First-principles data

Q: What does r2SCAN+D4 give for Ba2Ag2AsSb (P-6m2)?
A: The calculated energy gap between occupied and unoccupied states is 0.137 eV.

Q: What does vdW-DF2 give for a neutral Sn vacancy (site 5 of 5) in Sn5Ge3Si4 (P3m1) (36-atom cell)?
A: The calculated energy gap between occupied and unoccupied states is 0.000 eV.

Q: What does HSE06 give for substitutional Cr on the Cu site (Cr_Cu) in stannite Cu2ZnGeS4 (I-42m) (1 out of 10)?
A: The calculated energy gap between occupied and unoccupied states is 0.924 eV, the total spin moment ms of the cell is 5 μB and the maximum spin magnetic moment on a single atom is 3.884 μB.

Task: estimate the DSH result for substitutional vanadium on the Si site (site 4 of 4) in monoclinic SiO2 (C2) (12.5% V-doped).
Answer: calculated energy gap between occupied and unoccupied states 8.609 eV, total spin moment ms of the cell 1 μB and maximum spin magnetic moment on a single atom 0.830 μB

Task: estimate the r2SCAN+rVV10 result for substitutional In on the Zn site (In_Zn) in monoclinic ZnSbI (C2/c) (1 out of 10).
Answer: calculated energy gap between occupied and unoccupied states 0.000 eV

Task: estimate the GGA-PBEsol result for Sn substituting for P (next to 2 Al and 2 B) in Al3BP3As (Pmm2) (1 in 12) (remark: doubtful: the moment doesn't fit the electron count, so bands are partly filled on this k-mesh).
Answer: calculated energy gap between occupied and unoccupied states 0.000 eV

Q: What does HSE06 give for substitutional Sb on the Sn site (Sb_Sn) (site 2 of 2) in orthorhombic CaSn4Se5 (Immm) (1 out of 12)?
A: The calculated energy gap between occupied and unoccupied states is 0.000 eV.

Task: estimate the GGA-PBEsol result for substitutional N on the O site (N_O) (site 1 of 3) in tetragonal Mg5ZnO6 (P-4m2) (1 out of 12).
Answer: calculated energy gap between occupied and unoccupied states 0.520 eV

Task: estimate the TM result for a neutral Sb vacancy (V_Sb) (site 3 of 5) in triclinic In3Ga4As2Sb5 (P1) (28 atoms per supercell).
Answer: calculated energy gap between occupied and unoccupied states 0.000 eV

Task: estimate the AM05 result for La substituting for Ba in BaCoSO (P21/m) (1 in 8) (remark: doubtful: the moment doesn't fit the electron count, so bands are partly filled on this k-mesh).
Answer: calculated energy gap between occupied and unoccupied states 0.000 eV

Q: What does r²SCAN give for substitutional Pt on the In site (Pt_In) in tetragonal AgInSe2 (1 out of 8)?
A: The calculated energy gap between occupied and unoccupied states is 0.000 eV.

Task: estimate the BEEF-vdW result for substitutional N on the C site (N_C) in orthorhombic Ge2Si7C (Imm2) (1 out of 5).
Answer: calculated energy gap between occupied and unoccupied states 0.000 eV

Task: estimate the HISS result for substitutional Ir on the Ti site (Ir_Ti) in orthorhombic perovskite BaTiO3 (1 out of 6).
Answer: calculated energy gap between occupied and unoccupied states 2.294 eV, total spin moment ms of the cell 1 μB and maximum spin magnetic moment on a single atom 0.575 μB

Q: What does GGA-PBEsol give for substitutional Sb on the Mg site (Sb_Mg) in antifluorite Mg2Ge (1 out of 32)?
A: The calculated energy gap between occupied and unoccupied states is 0.000 eV.

Task: estimate the HSE06 result for Se substituting for Te in LaBiTe (P4/nmm) (1 in 8).
Answer: calculated energy gap between occupied and unoccupied states 0.000 eV

Task: estimate the HSE06 result for substitutional Pb on the Ga site (Pb_Ga) (site 1 of 3) in monoclinic In3Ga3Al2Sb8 (Cm) (1 out of 9).
Answer: calculated energy gap between occupied and unoccupied states 0.000 eV

Task: estimate the r2SCAN+D3(BJ)-ATM+SOC result for substitutional Ag on the Ta site (Ag_Ta) in tetragonal TaAs (I41md) (1 out of 18).
Answer: calculated energy gap between occupied and unoccupied states 0.000 eV

Q: What does DD-r2SCANH give for In substituting for Si (site 1 of 2) in MgBeSi2P4 (I-4) (1 in 10)?
A: The calculated energy gap between occupied and unoccupied states is 0.000 eV.

Q: What does LDA give for monoclinic ordered Sn0.0625Ge0.75Si0.1875 (Pm)?
A: The calculated energy gap between occupied and unoccupied states is 0.036 eV.

Q: What does DD-PBE0 give for Zr substituting for Y in YCu2BiO2Se2 (P4mm) (1 in 4)?
A: The calculated energy gap between occupied and unoccupied states is 0.000 eV.

Q: What does LDA give for Ga substituting for Pb in TiPdPb (F-43m) (1 in 8)?
A: The calculated energy gap between occupied and unoccupied states is 0.000 eV.

Q: What does HSE06 give for monoclinic CsK3Mg2Pb2 (Pm)?
A: The calculated energy gap between occupied and unoccupied states is 0.193 eV.

Q: What does LDA give for substitutional Pb on the Cu site (Pb_Cu) in tetragonal Cu2GaAlTe4 (I-42m) (1 out of 8)?
A: The calculated energy gap between occupied and unoccupied states is 0.000 eV.

Q: What does r²SCAN give for substitutional Zn on the Ag site (Zn_Ag) in trigonal BaCaAg2As2 (P-3m1) (25% Zn-doped)?
A: The calculated energy gap between occupied and unoccupied states is 0.000 eV.